Calculated properties

According to r²SCAN+rVV10, TiSe (Pnma) has a net moment of 0.00 μB/atom.

At the DFT (r2SCAN) level, MoGe (P2₁3) shows a net moment of 0.00 μB/atom.